Formula & Case & Theory & Remark & Bond length F-Al [Å] \\
\hline
AlN(0001), with three F for every four top Al atoms & surface F atom (bonded to Al; 0.3 Å below the adsorbate-free surface's top heavy atom) beside intact adsorbed CO, coverage 1.00 per nm² & r2SCAN+rVV10 & the slab has an unscreened polarization field; a bond of the surface opens & 1.73 \\